Compound  Case  Method  Remark  Intensity-weighted average harmonic wavenumber [1/cm]
(101)-oriented alpha-cristobalite SiO2 with 4.9 Q3 Si-OH surface sites per nm²  band of the Si-O stretch of OH bonded to Si (mixed with the bend of OH bonded to Si; motion of the slab's own bonds; the 2nd highest in wavenumber of 3 such; 3 modes per cell) at the reacting site after the step O-H* + SiPh(OMe)3 → O-SiPh(OMe)2* + MeOH, lateral cell size 1.6 nm²  DFT (PBEsol)  such values missed their lab check in r2SCAN+rVV10; another conformer than in r2SCAN+rVV10; the product may have lower forms  949